With DFT-HSE06, we obtain for cubic NbIrPb (space group #216) (with the lattice vectors of NbIrSn) a calculated minimum direct energy gap of 1.976 eV.